Calculated properties

We ran DFT (r2SCAN) on Ga6ScZn (Cmmm) and found that its colour parameter L* is 90, its CIE a* is 0.00, its CIE b* is 2 and its CIELAB chroma C* is 2.
When PtRh5Zn6 (Cmmm) is calculated with DFT (r2SCAN), the colour parameter L* is 77, the CIE a* is -1, the CIE b* is 0.00 and the CIELAB chroma C* is 1.
When PdAuAl (P-62m) is calculated with DFT (r2SCAN), the colour parameter L* is 83, the CIE a* is 0.00, the CIE b* is 0.00 and the CIELAB chroma C* is 1.
We ran DFT (r2SCAN) on NOSc6Sn2 (Fm-3m) and found that its colour parameter L* is 63, its CIE a* is 1, its CIE b* is -2 and its CIELAB chroma C* is 3.
When N2SbTh2 (I4/mmm) is calculated with DFT (r2SCAN), the colour parameter L* is 52, the CIE a* is 0.00, the CIE b* is -15 and the CIELAB chroma C* is 15.
When Al4Au3La2Mg (P-4m2) is calculated with DFT (r2SCAN), the colour parameter L* is 76, the CIE a* is -2, the CIE b* is -1 and the CIELAB chroma C* is 3.
When Cu2ZnGaS4 (I-42m) is calculated with DFT (r2SCAN), the colour parameter L* is 41, the CIE a* is 3, the CIE b* is -13 and the CIELAB chroma C* is 13.
When CCo2Zn (R3m) is calculated with DFT (r2SCAN), the colour parameter L* is 76, the CIE a* is -2, the CIE b* is 6 and the CIELAB chroma C* is 6.
We ran DFT (r2SCAN) on BaCuGe3Sr (Fmmm) and found that its colour parameter L* is 72, its CIE a* is -2, its CIE b* is 4 and its CIELAB chroma C* is 4.
We ran DFT (r2SCAN) on PdSn6Y2 (Cmmm) and found that its colour parameter L* is 81, its CIE a* is 1, its CIE b* is 3 and its CIELAB chroma C* is 3.
When ordered Ba0.5Ca0.5Mg (P4/mmm) is calculated with DFT (r2SCAN), the colour parameter L* is 80, the CIE a* is -3, the CIE b* is -3 and the CIELAB chroma C* is 4.
When As2MgRu2 (I4/mmm) is calculated with DFT (r2SCAN), the colour parameter L* is 74, the CIE a* is -7, the CIE b* is 4 and the CIELAB chroma C* is 8.
When AlIn2Y2 (P4/mbm) is calculated with DFT (r2SCAN), the colour parameter L* is 78, the CIE a* is -1, the CIE b* is 2 and the CIELAB chroma C* is 2.
We ran DFT (r2SCAN) on AuHfInPd (F-43m) and found that its colour parameter L* is 73, its CIE a* is 2, its CIE b* is 6 and its CIELAB chroma C* is 6.
When Ru4Si3Zn (P4/mmm) is calculated with DFT (r2SCAN), the colour parameter L* is 66, the CIE a* is -4, the CIE b* is -9 and the CIELAB chroma C* is 10.
When ordered SrAu2Ga1.5Al0.5 (P-4m2) is calculated with DFT (r2SCAN), the colour parameter L* is 87, the CIE a* is -3, the CIE b* is 3 and the CIELAB chroma C* is 4.